Within DFT-r2SCAN, the (110) surface of MnCo5 in P4/mmm (3.4 Å film) is found to have a net moment of 2.27 μB/atom.
Within DFT-PBEsol, the (001) surface of CaMn4Ge6 in I-42m (8.7 Å film) is found to have a net moment of 0.72 μB/atom.
The (001) surface of MnPd10 in C2/m (17.7 Å film) was studied in GAM, where its net moment equals 0.43 μB/atom.
V₂CuAu₃ in Pm was studied in DFT-PBEsol, where its net moment equals 0.53 μB/atom.
Within DFT-r2SCAN, the (101) surface of EuFe₂Si₂ in I4/mmm (3.6-Å-thick slab) is found to have a net moment of 2.12 μB/atom.
Within DFT-PBEsol, the (10-10) surface of PdNi₃ in R-3m (3.7-Å-thick slab) is found to have a net moment of 0.66 μB/atom.
RhMoO5 in Pmma was studied in DFT-PBEsol, where its net moment equals 0.05 μB/atom.
A (010) film of CrRh2 (about 14 Å thick ({10-10} on the underlying hexagonal axes), with Co for the outermost Rh) was studied in DFT-PBEsol (remark: doubtful), where its net moment equals 0.17 μB/atom.
Pt2FeNi2Si2 in C2/m was studied in DFT-r2SCAN, where its net moment equals 0.41 μB/atom.
CaMo₂O₆ in C2/m was studied in DFT-HSE06, where its net moment equals 0.22 μB/atom.
The (010) surface of HfVO₄ in P2₁/c (7.7-Å-thick slab) was studied in DFT-PBEsol, where its net moment equals 0.11 μB/atom.
The (001) surface of VNbO₄ in I4₁/a (7.6-Å-thick slab) was studied in WC, where its net moment equals 0.33 μB/atom.
vanadium dioxide(R) was studied in DFT (LDA), where its net moment equals 0.32 μB/atom.
Within HSEsol, a (11-20) film of Ti2GaN (about 9 Å thick (on the ordered crystal's own axes), with Hf for the outermost Ti) is found to have a net moment of 0.10 μB/atom.
The (10-10) surface of Ti₂Cu₃Al in P6₃/mmc (4.3-Å-thick slab) was studied in r²SCAN+D3(BJ), where its net moment equals 0.62 μB/atom.
Within MS-PBEl, Hf₄Co₂CuRh in P4/mmm is found to have a net moment of 0.32 μB/atom.
Within DFT-PBEsol, the (001) surface of MoCo₈ in I4/mmm (3.5-Å-thick slab) is found to have a net moment of 1.25 μB/atom.
Within WC, the (100) surface of BaMnRhP₂ in I-4m2 (7.8-Å-thick slab) is found to have a net moment of 0.42 μB/atom.
Within MGGAC, the (110) surface of Sc₃HfCu₂ in P4mm (4.5-Å-thick slab) is found to have a net moment of 0.13 μB/atom.
Mg4NiRhCo2Sb4 in I222 was studied in DFT-r2SCAN, where its net moment equals 0.26 μB/atom.
Cr₃Fe₂Al₆ in Immm was studied in DFT-PBEsol, where its net moment equals 0.92 μB/atom.
Within DFT-HSE06, the (010) surface of MnFeB₂ in Amm2 (5.8-Å-thick slab) is found to have a net moment of 1.42 μB/atom.
The (110) surface of VSnO₄ in I4₁md (6.9-Å-thick slab) was studied in DFT (LDA), where its net moment equals 0.09 μB/atom.
The (111) surface of K₂VBr₆ in Fm-3m (17.6-Å-thick slab) was studied in DFT-r2SCAN, where its net moment equals 0.11 μB/atom.